free-standing HfO2 slab (parent phase: polar orthorhombic Pca21, orientation: (111), cation layers: 10), polar axis ∥ c, adsorbate-free by r2SCAN+rVV10 (remark: not checked against measurements) -> mean d(M–O_2c) at the P⁺ surface 2.04 Å, mean Bader charge of 2-coordinate oxygen at the positively polarised face -1.31 e, mean d(M–O_3c) at the P⁺ surface 2.14 Å, mean Bader charge of 3-coordinate oxygen at the positively polarised face -1.34 e, mean d(M–O_4c) at the P⁺ surface 2.17 Å, mean Bader charge of 4-coordinate oxygen at the positively polarised face -1.34 e